DFT results

At the SOGGA11 level, GaAuMg2Sr [No. 107] shows an E_form of -0.52 eV atom⁻¹.